First-principles data

Task: estimate the HSE06 on r2SCAN geometries result for an O atom (bonded to 2 In and 2 Ga at 1.87 to 2.51 Å) in amorphous In-Ga-O with In:Ga = 1:2 (quenched structure 5, no defects) (remark: such values missed their lab check; a learned potential made the glass).
Answer: ¹⁷O NMR quadrupolar coupling parameter C_Q 4.66 MHz

Q: What does HSE06 on r2SCAN geometries give for an O atom (bonded to 2 In and 1 Zn; 3.20 Å from the defect) at two interstitial H from a split H2 (charge 0; as one H on metal and a hydroxyl; the metals nearest to either H are Zn at 1.7 Å, In at 2.1 Å, In at 2.6 Å, In at 2.8 Å and In at 2.9 Å) in amorphous In-Zn-O with In:Zn = 2:1 (remark: such values missed their lab check; a learned potential made the glass)?
A: The ¹⁷O NMR quadrupolar coupling parameter C_Q is 5.79 MHz.

Task: estimate the HSE06 on r2SCAN geometries result for an O atom (bonded to 1 In and 3 Zn; 3.88 Å from the defect) at an O vacancy holding one H (charge +1; as H on metal; the missing O was bonded to 1 In and 3 Zn; nearest metals Zn at 1.7 Å, Zn at 2.2 Å, In at 2.2 Å, Zn at 2.5 Å and Zn at 3.2 Å) in amorphous In-Zn-O with In:Zn = 1:3 (remark: such values missed their lab check; a learned potential made the glass).
Answer: ¹⁷O NMR quadrupolar coupling parameter C_Q -2.28 MHz

Task: estimate the LAK on r2SCAN geometries result for an O atom (bonded to 3 Ga; 3.92 Å from the defect) at an O vacancy (charge +2; the missing O was bonded to 4 Ga; nearest metals Ga at 2.0 Å, Ga at 2.1 Å, Ga at 2.3 Å, Ga at 2.4 Å and Ga at 3.6 Å) in amorphous Ga-Zn oxide (Ga:Zn = 5:1) (remark: such values missed their lab check; a learned potential made the glass).
Answer: ¹⁷O NMR quadrupolar coupling parameter C_Q 5.08 MHz

Q: What does DFT-r2SCAN give for an O atom (bonded to 1 Ga and 2 Zn; 3.67 Å from the defect) at an O vacancy (charge 0; the missing O was bonded to 4 Zn; nearest metals Zn at 1.8 Å, Zn at 1.8 Å, Zn at 1.9 Å, Zn at 3.0 Å and Ga at 3.3 Å) in amorphous Ga-Zn-O with Ga:Zn = 1:1 (remark: such values missed their lab check; a learned potential made the glass)?
A: The ¹⁷O NMR quadrupolar coupling parameter C_Q is 5.06 MHz and the asymmetry parameter η of the electric field gradient tensor is 0.31.

Q: What does HSE06 on r2SCAN geometries give for an O atom (bonded to 2 Ga and 1 Zn at 1.80 to 1.97 Å) in In-Ga-Zn oxide (amorphous, 2:3:1 metal atomic ratio) (quenched structure 6, no defects) (remark: such values missed their lab check; a learned potential made the glass)?
A: The ¹⁷O NMR quadrupolar coupling parameter C_Q is 5.68 MHz.

Q: What does LAK on r2SCAN geometries give for an O atom (bonded to 3 Ga; 2.69 Å from the defect) at an O vacancy with one H 3.7 Å away (charge -1; as H on metal; the missing O was bonded to 1 In and 2 Ga; the metals nearest to the vacant site are In at 1.5 Å, In at 2.0 Å, In at 2.4 Å, In at 3.3 Å and Ga at 3.3 Å) in amorphous In-Ga-O with In:Ga = 1:1 (remark: such values missed their lab check; a learned potential made the glass; it may ionize in a larger cell; metals trap two of the electrons, and in HSE06 such forms are almost never as stable as charge +1)?
A: The ¹⁷O NMR quadrupolar coupling parameter C_Q is 5.72 MHz.

Task: estimate the LAK on r2SCAN geometries result for an O atom (bonded to 2 In and 2 Zn; 3.41 Å from the defect) at an O vacancy (charge +2; the missing O was bonded to 1 In and 2 Zn; nearest metals In at 2.2 Å, Zn at 2.7 Å, Zn at 2.8 Å, Zn at 2.8 Å and Zn at 3.0 Å) in In-Ga-Zn oxide (amorphous, 5:1:6 metal atomic ratio) (remark: such values missed their lab check; a learned potential made the glass; includes a lasting rearrangement of the glass).
Answer: ¹⁷O NMR quadrupolar coupling parameter C_Q -3.36 MHz

Task: estimate the HSE06 on r2SCAN geometries result for an O atom (neighbours Zn at 1.89 Å (which has 4 O), Zn at 1.92 Å (4 O), Zn at 2.04 Å (3 O), Zn at 2.10 Å (4 O); 2.46 Å from the defect) at an O vacancy holding one H (charge -1; as H on metal; the missing O was bonded to 4 Zn; nearest metals Zn at 1.6 Å, Zn at 1.6 Å, Zn at 1.8 Å, Zn at 2.1 Å and Zn at 3.3 Å) in amorphous In-Zn-O with In:Zn = 1:2 (remark: such values missed their lab check; a learned potential made the glass; it may ionize in a larger cell; metals trap two of the electrons, and in HSE06 such forms are almost never as stable as charge +1).
Answer: ¹⁷O NMR quadrupolar coupling parameter C_Q -2.38 MHz and asymmetry parameter η of the electric field gradient tensor 0.41

Task: estimate the HSE06 on r2SCAN geometries result for an O atom (bonded to 2 In and 1 Ga; 3.81 Å from the defect) at interstitial H (charge -1; as a hydroxyl; nearest metals In at 2.5 Å, Ga at 2.7 Å, In at 2.8 Å, In at 2.8 Å and Ga at 2.9 Å) in amorphous In-Ga-O with In:Ga = 2:1 (remark: such values missed their lab check; a learned potential made the glass; it may ionize in a larger cell; metals trap two of the electrons, and in HSE06 such forms are almost never as stable as charge +1; includes a lasting rearrangement of the glass).
Answer: ¹⁷O NMR quadrupolar coupling parameter C_Q 5.64 MHz

Q: What does LAK on r2SCAN geometries give for an O atom (bonded to 1 In and 3 Zn; 2.85 Å from the defect) at an O vacancy with one H 2.1 Å away (charge -1; as H on metal; the missing O was bonded to 2 In and 1 Ga; the metals nearest to the vacant site are Ga at 1.5 Å, In at 1.7 Å, In at 2.3 Å, Ga at 3.8 Å and In at 3.9 Å) in In-Ga-Zn oxide (amorphous, 2:1:1 metal atomic ratio) (remark: such values missed their lab check; a learned potential made the glass; metals trap two of the electrons, and in HSE06 such forms are almost never as stable as charge +1)?
A: The ¹⁷O NMR quadrupolar coupling parameter C_Q is 3.51 MHz.

Q: What does LAK on r2SCAN geometries give for an O atom (bonded to 2 In, 1 Ga and 1 Zn; 3.94 Å from the defect) at an O vacancy holding one H (charge -1; as H on metal; the missing O was bonded to 1 Ga and 2 Zn; nearest metals Zn at 1.4 Å, Ga at 1.8 Å, Zn at 2.0 Å, Zn at 3.4 Å and In at 3.6 Å) in In-Ga-Zn oxide (amorphous, 1:1:4 metal atomic ratio) (remark: such values missed their lab check; a learned potential made the glass; it may ionize in a larger cell; metals trap two of the electrons, and in HSE06 such forms are almost never as stable as charge +1)?
A: The ¹⁷O NMR quadrupolar coupling parameter C_Q is 3.43 MHz.

Q: What does LAK on r2SCAN geometries give for an O atom (bonded to 1 In and 3 Zn; 2.62 Å from the defect) at interstitial H (charge +1; as a hydroxyl; nearest metals Zn at 2.5 Å, Zn at 2.5 Å, Zn at 2.5 Å, In at 2.7 Å and In at 2.8 Å) in amorphous In-Zn-O with In:Zn = 1:1 (remark: such values missed their lab check; a learned potential made the glass; includes a lasting rearrangement of the glass)?
A: The ¹⁷O NMR quadrupolar coupling parameter C_Q is 2.17 MHz.

Task: estimate the DFT-r2SCAN result for an O atom (bonded to 3 Ga; 3.90 Å from the defect) at an O vacancy (charge +2; the missing O was bonded to 3 Ga; nearest metals Ga at 2.7 Å, Ga at 2.7 Å, Ga at 3.3 Å, Zn at 3.3 Å and Ga at 3.3 Å) in amorphous Ga-Zn-O with Ga:Zn = 2:1 (remark: such values missed their lab check; a learned potential made the glass).
Answer: ¹⁷O NMR quadrupolar coupling parameter C_Q 5.79 MHz and asymmetry parameter η of the electric field gradient tensor 0.36

Q: What does DFT-r2SCAN give for an O atom (bonded to 3 Ga at 1.83 to 2.04 Å) in In-Ga-Zn oxide (amorphous, 1:4:1 metal atomic ratio) (quenched structure 5, no defects) (remark: such values missed their lab check; a learned potential made the glass)?
A: The ¹⁷O NMR quadrupolar coupling parameter C_Q is 4.25 MHz and the asymmetry parameter η of the electric field gradient tensor is 0.79.

Task: estimate the DFT-r2SCAN result for an O atom (bonded to 2 In, 1 Ga and 1 Zn; to 1 In, 2 Ga and 1 Zn without the defect; 1.47 Å from the defect) at an O vacancy (charge +2; the missing O was bonded to 2 In, 1 Ga and 1 Zn; nearest metals In at 1.9 Å, Ga at 2.0 Å, In at 2.6 Å, In at 2.9 Å and Zn at 3.2 Å) in In-Ga-Zn oxide (amorphous, 3:1:2 metal atomic ratio) (remark: such values missed their lab check; a learned potential made the glass; includes a lasting rearrangement of the glass).
Answer: ¹⁷O NMR quadrupolar coupling parameter C_Q 1.69 MHz and asymmetry parameter η of the electric field gradient tensor 0.81

Task: estimate the DFT-r2SCAN result for an O atom (bonded to 2 In and 1 Ga at 1.85 to 2.25 Å) in In-Ga-Zn oxide (amorphous, 3:2:1 metal atomic ratio) (quenched structure 8, no defects) (remark: such values missed their lab check; a learned potential made the glass).
Answer: ¹⁷O NMR quadrupolar coupling parameter C_Q 5.05 MHz and asymmetry parameter η of the electric field gradient tensor 0.43

Task: estimate the LAK on r2SCAN geometries result for an O atom (bonded to 2 In and 2 Zn; 3.48 Å from the defect) at interstitial H (charge -1; as a hydroxyl; nearest metals Zn at 2.3 Å, In at 2.6 Å, Ga at 2.8 Å, In at 2.9 Å and Zn at 3.0 Å) in In-Ga-Zn oxide (amorphous, 5:1:3 metal atomic ratio) (remark: such values missed their lab check; a learned potential made the glass; it may ionize in a larger cell; metals trap two of the electrons, and in HSE06 such forms are almost never as stable as charge +1).
Answer: ¹⁷O NMR quadrupolar coupling parameter C_Q 3.78 MHz

Q: What does DFT-r2SCAN give for an O atom (bonded to 2 Ga and 1 Zn; 3.12 Å from the defect) at an O vacancy holding one H (charge -1; as H on metal; the missing O was bonded to 1 Ga and 3 Zn; nearest metals Zn at 1.3 Å, Ga at 1.7 Å, Zn at 2.0 Å, Zn at 2.1 Å and Zn at 3.2 Å) in amorphous Ga-Zn oxide (Ga:Zn = 1:2) (remark: such values missed their lab check; a learned potential made the glass; it may ionize in a larger cell; metals trap two of the electrons, and in HSE06 such forms are almost never as stable as charge +1)?
A: The ¹⁷O NMR quadrupolar coupling parameter C_Q is -3.75 MHz and the asymmetry parameter η of the electric field gradient tensor is 0.88.

Task: estimate the DFT-r2SCAN result for an O atom (bonded to 2 In and 1 Zn; 3.93 Å from the defect) at an O vacancy with one H 2.2 Å away (charge -1; as H on metal; the missing O was bonded to 2 In and 1 Ga; the metals nearest to the vacant site are In at 1.4 Å, In at 1.9 Å, Ga at 2.9 Å, Zn at 3.0 Å and Ga at 3.1 Å) in low-density amorphous structure of InGaZnO4 at 5.53 grams per cubic centimetre (remark: such values missed their lab check; a learned potential made the glass; it may ionize in a larger cell; metals trap two of the electrons, and in HSE06 such forms are almost never as stable as charge +1).
Answer: ¹⁷O NMR quadrupolar coupling parameter C_Q 4.03 MHz and asymmetry parameter η of the electric field gradient tensor 0.48

Q: What does HSE06 on r2SCAN geometries give for an O atom (bonded to 2 In, 1 Ga and 1 Zn at 1.97 to 2.35 Å) in In-Ga-Zn oxide (amorphous, 3:1:1 metal atomic ratio) (quenched structure 6, no defects) (remark: such values missed their lab check; a learned potential made the glass)?
A: The ¹⁷O NMR quadrupolar coupling parameter C_Q is -4.31 MHz.

Task: estimate the HSE06 on r2SCAN geometries result for an O atom (bonded to 2 In and 2 Zn at 1.97 to 2.18 Å) in In-Ga-Zn oxide (amorphous, 2:1:2 metal atomic ratio) (quenched structure 7, no defects) (remark: such values missed their lab check; a learned potential made the glass).
Answer: ¹⁷O NMR quadrupolar coupling parameter C_Q -1.94 MHz

Task: estimate the HSE06 on r2SCAN geometries result for an O atom (bonded to 1 Ga and 2 Zn at 1.80 to 1.99 Å) in In-Ga-Zn oxide (amorphous, 1:3:6 metal atomic ratio) (quenched structure 7, no defects) (remark: such values missed their lab check; a learned potential made the glass).
Answer: ¹⁷O NMR quadrupolar coupling parameter C_Q 3.77 MHz

Task: estimate the DFT-r2SCAN result for an O atom (bonded to 1 Ga and 3 Zn at 1.95 to 2.09 Å) in In-Ga-Zn oxide (amorphous, 2:1:3 metal atomic ratio) (quenched structure 7, no defects) (remark: such values missed their lab check; a learned potential made the glass).
Answer: ¹⁷O NMR quadrupolar coupling parameter C_Q 3.28 MHz and asymmetry parameter η of the electric field gradient tensor 0.39